Computed values

Task: estimate the ωB97M-V//ωB97X-D3(BJ) result for the gas-phase dissociation BBr3(NHMe2)⁻ (in loosely held pieces) → BBr2(NHMe2) + Br⁻ (remark: not checked against measurements).
Answer: 0 K dissociation energy 1.32 eV

Q: What does optB88-vdW//rev-vdW-DF2 give for MoF5 adsorbed on Si-terminated Mo3Si(110) precovered with 3.0 N(CH3)2 per nm² (1.35 nm² cell) (remark: the same calculation in rev-vdW-DF2 missed its lab check on clean surfaces; the layer rearranges into a higher form than its reference, and a lower one may exist; an adsorbed state may be short-lived)?
A: The coverage-induced change in adsorption energy from the clean surface (positive if weaker) is 0.21 eV.

Q: What does r2SCAN meta-GGA give for Cd_Ti in tetragonal SrTiO3 (I4/mcm, #140) (net magnetization 1 μB (q = -1), 0 μB (q = -2)) (remark: one charge is never the lowest (negative U); one charge would lose its carrier to a band; depends on the cell's size; may include a distortion of the host itself; from an extrapolated curve; such barriers missed their lab check, and real ones can be far lower)?
A: The E_b (Marcus), electron capture, q = -1 is 1.38 eV, the classical hole capture barrier at charge -2 from the configuration coordinate diagram is 0.13 eV and the ΔE_b for h⁺ capture (Marcus), initial charge state -2 is 0.14 eV.

Q: What does HSE06 hybrid DFT give for the (Ni_Be + V_Be) complex in alpha-BeO (lowest-energy state along the hop path) (remark: a rival form or path lies close; not checked against measurements)?
A: The ΔV_rel (q = -2, E_F = E_V) is 12.2 Å3 and the defect relaxation volume in charge state -2 at E_F = E_CBM is -3.8 Å3.

Task: estimate the r2SCAN meta-GGA result for an O atom (bonded to 2 Ga and 1 Zn; 2.98 Å from the defect) at interstitial H (charge -1; as a hydroxyl; nearest metals Zn at 2.2 Å, Ga at 2.5 Å, Zn at 2.5 Å, Zn at 2.7 Å and Ga at 3.0 Å) in amorphous Ga-Zn oxide (Ga:Zn = 1:1) (remark: such values missed their lab check; a learned potential made the glass; metals trap two of the electrons).
Answer: ¹⁷O quadrupolar coupling constant C_Q -4.90 MHz and η_Q 0.68

Task: estimate the harmonic transition-state theory on RPBE//rev-vdW-DF2 result for CH3OH* → CH3O* + H* on Ru(0001) with 1.3 hfac ligands per nm² preadsorbed (1.59 nm² cell, hfac: hexafluoroacetylacetonate) (remark: the barrier may be too high, as the path starts above the reactants' lowest state).
Answer: decadic logarithm of the forward rate coefficient in s⁻¹ at 200 °C 4.7, decadic logarithm of the forward rate coefficient in s⁻¹ at 300 °C 6.3, decadic logarithm of the forward rate coefficient in s⁻¹ at 400 °C 7.5 and base-10 logarithm of the per-site reverse rate constant in s⁻¹ at 300 °C and unit coverages 1.6

Q: What does r2SCAN meta-GGA give for a Zn atom (bonded to 4 O; 3.85 Å from the defect) at interstitial H (charge -1; as H on metal; nearest metals Ga at 1.6 Å, In at 2.1 Å, In at 2.9 Å, Zn at 3.4 Å and Ga at 3.7 Å) in amorphous indium gallium zinc oxide with an atomic ratio of In:Ga:Zn = 2:1:3 (remark: such values missed their lab check; a learned potential made the glass; usually not the lowest form at this charge; includes a lasting rearrangement of the glass)?
A: The ⁶⁷Zn quadrupolar coupling constant C_Q is 21.3 MHz and the η_Q is 0.30.

Q: What does G0W0@ωB97X-D3(BJ)//ωB97X-D3(BJ) give for gaseous GeMe2Br2 (name: dibromodimethylgermane) (remark: not checked against measurements)?
A: The binding energy of the occupied level numbered 9 from the HOMO, degenerate sets counted once is 23.0 eV, the binding energy of the occupied level numbered 10 from the HOMO, degenerate sets counted once is 23.2 eV, the binding energy of the occupied level numbered 11 from the HOMO, degenerate sets counted once is 23.6 eV and the binding energy of the occupied level numbered 12 from the HOMO, degenerate sets counted once is 24.6 eV.

Task: estimate the r2SCAN ΔSCF on r2SCAN+rVV10 geometries result for a C atom (in a molecule with no bond to the surface; bonded to 3 H and O; one of 3 alike) of intact adsorbed SiPh(OMe)3 on α-cristobalite SiO2(101) with 2.4 OSiMe3 and 2.4 OH per nm² (coverage 0.61 per nm²) (remark: its lab check passed, but had no case like this; one of several forms of this termination).
Answer: C 1s binding energy (referenced to the vacuum level of the adsorbate-free surface, calibrated to one measured line) 291.38 eV

Q: What does r2SCAN meta-GGA give for a free-standing (100) slab, 1.06 nm thick, of TiN (titanium nitride) (Fm-3m, #225) (thickness: 5 atomic layers, top-side adsorbate: ordered H at 5.6 atoms/nm², temperature: 300 K, transport direction: [011]) (remark: not checked against measurements; the adsorbed layer is unstable against desorbing as molecules)?
A: The width-normalized ballistic conductance at ΔE_F = -0.2 eV is 13.3 G₀/nm, the width-normalized ballistic conductance at ΔE_F = -0.1 eV is 14.4 G₀/nm, the width-normalized ballistic conductance at ΔE_F = +0.1 eV is 16.4 G₀/nm and the width-normalized ballistic conductance at ΔE_F = +0.2 eV is 17.0 G₀/nm.

Q: What does PBEsol on r2SCAN geometries give for Fe migration by the vacancy mechanism in NiSi2 (Fm-3m) (on Ni's site, paired with a vacancy of Ni, rich limits set by the pure elements or spontaneous vacancies, ignoring other compounds) (remark: the same calculation in r2SCAN missed its lab check; diffusion in real samples may be far faster)?
A: The activation energy of diffusion with equilibrium vacancies, Ni-rich is 6.90 eV and the activation energy of diffusion with equilibrium vacancies, Si-rich is 5.55 eV.

Task: estimate the PBEsol on r2SCAN geometries result for an interstitial Co atom in organosilicate glass (SiCOH) with one methyl per three Si atoms (E_F = E_g/2 above the VBM) (remark: not checked against measurements; the glass is a bond-switching model; a higher charge may be more stable).
Answer: preferred charge state 1 e

Q: What does HSE06 hybrid DFT give for Pt_i in α-Al2O3 (total magnetization (μB): 1 for q = -1, 0 for q = -2, metastable minimum for q = -1) (remark: one charge is never the lowest (negative U); such energies were too low in their lab check)?
A: The vertical photoluminescence energy for electron capture at charge -1 is 1.18 eV, the vertical photoionization energy for electron emission from charge state -2 is 5.44 eV, the vertical emission energy for radiative hole capture at charge state -2 is 2.67 eV and the optical ionization energy (vertical) for hole detrapping from charge -1 is 6.93 eV.

Task: estimate the HISS result for an In dangling bond (backed by two As and two O) with added F near the interface of Al2O3 on In-terminated InAs(001) (1.0 Å into the InAs from interface 1, its upper cation-terminated (001) face against Al2O3) (remark: one site in one model; the site was built around H, so may be tight; a lower structure may be missing; the passivant also bonds to other atoms; not checked against measurements).
Answer: energy released on binding a free F atom when E_F lies at the top of the InAs valence band 3.11 eV, F removal energy referenced to the free atom at E_F = (E_c + E_v)/2 of InAs (positive if bound) 3.38 eV and fluorine binding energy referenced to the isolated atom in the n-type limit (Fermi energy at the CBM of InAs, positive if favorable) 3.66 eV

Task: estimate the r2SCAN meta-GGA result for interstitial Ag at the Frank partial of interstitial type in Si (Fd-3m) (Burgers vector 1/3⟨111⟩, line along ⟨110⟩, fault plane (111), core structure: 5/7 ring, with every atom fourfold, one defect per 15.4 Å of line).
Answer: d_NN(Ag) at the dislocation core, q = +1 2.43 Å, Löwdin Q(Ag), core site, charge state +1 0.70 e, distance of the lowest-energy site from the dislocation core centre, charge state +1 2.3 Å and excess Voronoi volume of its most stable site in the clean dislocation core, for charge state +1 2.5 %

Task: estimate the ωB97M-V/SMD//B3LYP-D4 result for the transition state in the aqueous oxidation of the Ge-Ge bond of Ge(GeH3)3-GeH3 (a cluster model of germanium) by peracetic acid with HF (3 further explicit waters, etchant at 1 mol/L, its parts already together, one-step oxidation; at this point: 2 Ge-O bonds form, Ge-Ge breaks and O-O breaks) (remark: probably too high, as this functional overestimates saddles with a long O-O bond).
Answer: Ge–Ge(leaving group) Wiberg bond index 0.74, charge of the central Ge in Knizia's intrinsic atomic orbital scheme -0.04 e, IAO charge on the leaving Ge 0.38 e and Wiberg bond index (WBI) for the incipient Ge–O bond 0.18

Task: estimate the r2SCAN on HSE06 geometries result for the (Sr_Hf + H_i) complex in monoclinic HfO2 (P21/c, #14) (charge 0, spin 1/2, about C1 symmetry, nucleus: Hf with 7 O at 1.97 to 2.32 Å, 2.1 Å from the atom with the most spin) (remark: this charge is never the stable one; the isotropic part lacks core polarization).
Answer: isotropic component of the ¹⁷⁷Hf hyperfine tensor -20.0 MHz and axial part (A∥ − A_iso)/2 of the ¹⁷⁷Hf hyperfine tensor -1.05 MHz

Q: What does LAK on r2SCAN geometries give for an In atom (bonded to 5 O at 2.09 to 2.25 Å) in amorphous indium gallium zinc oxide with an atomic ratio of In:Ga:Zn = 2:1:2 (quenched, defect-free, sample ID 6) (remark: such values missed their lab check, which had only other elements; a learned potential made the glass)?
A: The ¹¹⁵In C_Q is 156 MHz.

Task: estimate the HSE06 on r2SCAN geometries result for substitutional N on the C site at the Lomer dislocation core in C (Fd-3m, #227) (Burgers vector 1/2⟨110⟩, line along ⟨110⟩, glide plane (001), core structure: 5/7 ring, one defect per 10.1 Å of line) (remark: the same calculation in r2SCAN missed its lab check in Si; may be much too strong, as the cell's other dislocations add to the shear; the crystal between the cell's cores is strongly sheared).
Answer: defect–dislocation interaction energy at E_F = E_g/2 above the VBM, attraction counted as positive, charge 0 at the core and +1 in bulk 1.89 eV, binding energy to the dislocation in charge state +1 (positive = attractive) 0.93 eV, binding energy to the dislocation in charge state 0 (positive = attractive) 2.68 eV and binding energy to the dislocation in charge state -1 (positive = attractive) 3.81 eV

Task: estimate the r2SCAN with semicore states result for a Ga atom (bonded to 5 O at 1.88 to 2.16 Å) in amorphous indium gallium zinc oxide with an atomic ratio of In:Ga:Zn = 1:4:1 (quenched, defect-free, sample ID 5) (remark: such values missed their lab check; a learned potential made the glass).
Answer: NQCC C_Q for Ga-71 -17.3 MHz

Q: What does r2SCAN meta-GGA give for an O atom (bonded to 1 In and 2 Zn; to 1 In and 3 Zn without the defect; 1.47 Å from the defect) at interstitial H (charge +1; as a hydroxyl; nearest metals Zn at 2.3 Å, Zn at 2.3 Å, Zn at 2.6 Å, Zn at 2.6 Å and Zn at 2.7 Å) in amorphous In-Zn-O with In:Zn = 1:5 (remark: such values missed their lab check; a learned potential made the glass)?
A: The ¹⁷O quadrupolar coupling constant C_Q is 2.28 MHz and the η_Q is 0.82.

Q: What does r2SCAN meta-GGA give for an O atom (bonded to 1 In and 2 Ga; 3.99 Å from the defect) at an O vacancy holding two H (charge +2; as one H on metal and a hydroxyl; the missing O was bonded to 1 In and 2 Ga; nearest metals Ga at 1.8 Å, Ga at 1.9 Å, In at 2.5 Å, Ga at 3.2 Å and Ga at 3.6 Å) in amorphous In-Ga-O with In:Ga = 1:5 (remark: such values missed their lab check; a learned potential made the glass)?
A: The ¹⁷O quadrupolar coupling constant C_Q is 5.23 MHz and the η_Q is 0.33.

Task: estimate the ωB97M-V/SMD//B3LYP-D4 result for the second transition state in the aqueous cleavage of the Si-Si bond of Si(OH)3-Si(SiH3)3 (a cluster model of silicon) by F⁻ (3 further explicit waters, etchant at 1 mol/L, associative path; at this point: Si-Si breaks) (remark: the vibrations don't confirm a saddle).
Answer: Si–Si(leaving group) Wiberg bond index 0.31, charge of the central Si in Knizia's intrinsic atomic orbital scheme 1.87 e and IAO charge on the leaving Si -0.53 e

Q: What does r2SCAN+rVV10//rev-vdW-DF2 give for the reaction H2* + Cl* → HCl* + H* on Si-terminated CoSi2(111) precovered with 9.9 Cl per nm² (1.12 nm² of surface per periodic cell) (remark: the same calculation in rev-vdW-DF2 missed its lab check on clean surfaces' barriers; the surface itself rearranges; the layer rearranges into a lower form than its reference; the layer has a lower arrangement that the search missed; the barrier may be too high, as the path starts above the reactants' lowest state; may include a further rebuilding of the surface)?
A: The ΔE‡ from the separately adsorbed reactants is 1.88 eV and the reverse activation energy relative to the separately adsorbed products is 2.09 eV.

Task: estimate the LC-ωPBE-D3(BJ)/SMD//B3LYP-D4 with no outer waters and a literature proton hydration energy result for the deprotonation of [Cr(C2H3O2)(H2O)5]²⁺ in water to give [Cr(C2H3O2)(OH)(H2O)4]⁺ and H⁺ (ligand, in any protonation state: acetate) (remark: the same calculation in ωB97M-V/SMD missed its lab check; the method's mean absolute error on like measurements is 4.1 log units).
Answer: pKa (25 °C) 0.6

Task: estimate the r2SCAN+rVV10 result for an F atom (bonded to Mo; one of 3 alike) of intact adsorbed MoF6 on hexagonal La2O3 with a bare (0001) surface (surface coverage 0.83 nm⁻²) (remark: partly dissociated, with a bond stretched by over 18%; at best metastable, as a reacted form is lower; a bond of the surface opens).
Answer: bond distance R(F–Mo) 1.84 Å and Δz above the uppermost heavy atom of the adsorbate-free surface 3.9 Å

Q: What does rev-vdW-DF2 give for H adatom on Si-terminated tetragonal MoSi2(112) at a PF3 precoverage of 4.0 nm⁻² (1.24 nm² of surface per periodic cell) (remark: the surface itself rearranges; the layer rearranges into a lower form than its reference; an adsorbed state may be short-lived; the layer has a lower arrangement that the search missed; the search may have missed a lower arrangement of the layer)?
A: The smallest bond length between H of the adsorbate and Si of the surface is 1.51 Å.

Q: What does HSE06 on r2SCAN+rVV10 geometries give for a freestanding (101)-oriented ZrO2 thin film 8 cation layers thick, cut from the ferroelectric orthorhombic Pca2_1 phase (polarization along c, 1 Cl⁻ adsorbed on the positive surface and 1 H⁺ on the negative surface per 37 Å² cell) (remark: not checked against measurements; the bare film is only metastable)?
A: The reaction energy relative to the bare film per pair of charges added to the surfaces, with uptake of HCl (negative if favorable) is -3.388 eV.

Q: What does r2SCAN-D4//ωB97X-D3(BJ) give for the post-reaction complex of the gas-phase protolysis Hf(CH3O)4 + PH3 → Hf(CH3O)3(PH2) + CH3OH (in the singlet electronic state) (remark: not checked against measurements)?
A: The ΔH(298 K) relative to separated reactants is 53.1 kJ mol⁻¹.

Task: estimate the PBE0-D3(BJ)//ωB97X-D3(BJ) result for the reaction of Ru(OH)F4 with H2O to form Ru(OH)2F3 and HF in the gas phase (remark: the same calculation in ωB97M-V missed its lab check on activation energies; spin-contaminated).
Answer: activation enthalpy ΔH‡ at 298 K for the doublet pathway from isolated reactants 2.9 kJ mol⁻¹

Q: What does r2SCAN + Kubo-Greenwood on PBEsol geometries give for random substitution of nickel by palladium in NiSi (nickel silicide) (Pnma, #62) (3.1 defects per 100 lattice sites, i.e. 6% of the Ni sublattice, static lattice, directionally averaged) (remark: the extrapolation to zero broadening is over 20% unsure; may be somewhat high, as the method gives the perfect crystal a resistivity too)?
A: The residual electrical resistivity is 4.0 μΩ·cm and the ρ_res/c (c = defect concentration) is 1.3 μΩ cm per % of sites.

Q: What does optB88-vdW//rev-vdW-DF2 give for the surface reaction CCCH2CH2CH(O)CO_ads → CCCH2CH2CHO_ads + CO_ads over Ir(100) (remark: not checked against measurements)?
A: The ΔE of reaction with adsorbates at infinite separation is -1.02 eV.